Simulation summary

Q: What does r2SCAN meta-GGA give for ZnIrBa (P4/nmm, no. 129)?
A: The theoretical density is 9.16 g/cm^3, the energy relative to competing phases is 146 meV atom⁻¹, the cohesion energy is 3.76 eV per atom and the Fermi-level density of states is 0.54 per eV per atom.

Q: What does r2SCAN+rVV10 give for NiBa2 (C2/m, no. 12)?
A: The maximum local moment m_max is 0.37 μB, the net magnetization is 0.00 T, the magnitude of the spin polarization at the Fermi level is 0.00 % and the E(lowest non-FM order) − E(FM) is -8 meV per magnetic atom.

Q: What does r2SCAN+rVV10 give for interstitial H in TbYSb2 (R-3m) (remark: 4f moments left out)?
A: The total magnetic moment of the cell with one extra H atom relative to the pristine cell is 0.00 μB.

Task: estimate the DFT (PBEsol) result for SnSc4Se3 (I4/mmm, no. 139).
Answer: V/N 20.9 Å^3/atom

Task: estimate the r2SCAN+rVV10 result for SbAs2I9 (P3, no. 143).
Answer: V/N 39.4 Å^3/atom

Task: estimate the r2SCAN+rVV10 result for a neutral missing Bi atom (V_Bi) in BiNaSe2 (R-3m, no. 166).
Answer: total magnetic moment difference (cell with one vacancy minus perfect cell) 1 μB

Q: What does r2SCAN meta-GGA give for Mg5YSi (P4/nmm, no. 129)?
A: The shear modulus G is 32 GPa and the Young's modulus (Y) is 79 GPa.

Q: What does G0W0@r2SCAN give for HfCa2O4 (P-62m, no. 189)?
A: The calculated G₀W₀ gap is 5.49 eV.